First-principles data

Formula	Space group	Theory	Result
C6H4BF3O2	P2_1/c, #14	r2SCAN+rVV10	nearest-neighbour H–O distance 0.97 Å; nearest-neighbour C–H distance 1.08 Å; nearest-neighbour C–F distance 1.34 Å; nearest-neighbour B–O distance 1.36 Å; first-neighbor distance r(C–C) 1.38 Å
Ce2Tc2Si2C	C2/m, #12	r²SCAN	Ce-5d N(E_F) per eV per Ce atom 0.51; Ce-4f N(E_F) per eV per Ce atom 1.21; Tc-4d N(E_F) per eV per Tc atom 0.62; Si-3p N(E_F) per eV per Si atom 0.16; C-2p N(E_F) per eV per C atom 0.069
BaLaInS4	P2_1/m, #11	r2SCAN+rVV10	centroid of the occupied In 5s PDOS (E_VBM = 0) -6.81 eV; In 5p electron count per atom (filled states) 1.7; S 3p electron count per atom (filled states) 4.9; centroid of the occupied S 3p PDOS (E_VBM = 0) -1.90 eV
RbSmHgTe3	Cmcm, #63	r2SCAN+rVV10	electron mass parallel to the a-axis 0.20 m_0; electron m* (∥ c) 0.33 m_0; effective mass of electrons along the crystallographic b axis 0.40 m_0